With GGA-PBE, we obtain for a neutral Al-on-As antisite (site 1 of 3) in Al3PAs2 (C222) (24-atom cell, from the pure elements) an E_form of 3.5 eV.